First-principles data

a free-standing (100) film of 6 cation layers cut from polar orthorhombic (Pca21) HfO2, polar axis c, with 2 H2O taken up on each face per 25 Å² cell; PBEsol on r²SCAN+rVV10 geometries (remark: not checked against measurements); energy measured from the monoclinic (P21/c) bulk and a reservoir of free H2O at 0 K 14.0 meV per cation; energy of the parent bulk crystal relative to the bulk monoclinic (P21/c) phase 60.0 meV per cation
vacuum-separated ZrO2 (-111) slab containing 5 cation layers and constructed from the monoclinic structure (space group P21/c), with 5 H2O taken up on each face per 44 Å² cell; LDA on r²SCAN+rVV10 geometries (remark: not checked against measurements); energy measured from the monoclinic (P21/c) bulk and a reservoir of free H2O at 0 K -349.9 meV per cation
vacuum-separated Hf0.5Zr0.5O2 (111) slab containing 5 cation layers and constructed from the monoclinic structure (space group P21/c), Hf and Zr in alternate planes, with 2 H2O taken up on each face per 49 Å² cell; LDA on r²SCAN+rVV10 geometries (remark: not checked against measurements); energy measured from the monoclinic (P21/c) bulk and a reservoir of free H2O at 0 K 74.7 meV per cation